| Formula | Space group | System | Theory | Remark | Result |
|---|---|---|---|---|---|
| Ca2Al2Te5 | P-3m1 | +1.6% biaxial strain in the (0001) plane, other dimensions held | LDA | doubtful: the gap is so narrow that the bands may be crossed or inverted | theoretical band gap 0.08 eV |
| Hf2OSn | Fdd2, orthorhombic | at 8 GPa | MS-PBEl | - | volume 17.1 Å³/atom |
| BiI6MgTl | P312, trigonal | - | PBEsol | - | ΔEf -0.87 eV atom⁻¹ |
| TiSiC2 | P63mc | - | SCAN | - | directional harmonic mean hole mass ⟨1/mh*⟩⁻¹ 0.694 mₑ |
| CdPbTe2 | P4/mmm, tetragonal | - | PET-OMAD-S (machine-learned potential) | - | K0 45 GPa |
| Cd2Mg2Te5Zn | R3m, rhombohedral | - | LDA | doubtful: it includes the strain energy of another functional's geometry | ΔEf -0.42 eV atom⁻¹ |
| Co3Fe3Mn | Fmm2, orthorhombic | +1.2% uniaxial strain along [010] | PBEsol | - | N(E) within ~0.2 eV of EF 1.160 states/eV per atom; electron spin polarization in an energy window around EF -19.45 %; largest atomic spin magnetic moment 2.595 Bohr magnetons; strain-induced change in total energy 1.245 meV per atom; stress along the uniaxial loading direction (positive for tension) 3.447 GPa |
| CoFe2Mn3 | P2/m, monoclinic | -1% biaxial strain in the (010) plane | CHGNet 0.3.0 (machine-learned potential) | - | strain-induced change in total energy 1.912 meV per atom; avg. in-plane stress (+ = tension) -2.827 GPa |
| Ga7InSSe7 | P3m1, trigonal | at 3 GPa | LDA | - | directional harmonic mean hole mass ⟨1/mh*⟩⁻¹ 0.187 mₑ |
| AgBa2F2LiTe2 | P-4m2, tetragonal | - | LDA | - | directional harmonic mean hole mass ⟨1/mh*⟩⁻¹ 0.477 mₑ |
| Mo2O8Zr | P-3m1, trigonal | at 4.5 GPa | rev-vdW-DF2 | - | directional harmonic mean hole mass ⟨1/mh*⟩⁻¹ 2.236 mₑ |
| Pb3Te5Zn2 | R-3m, rhombohedral | - | PET-OMat-S (machine-learned potential) | - | volume 30.7 Å³/atom |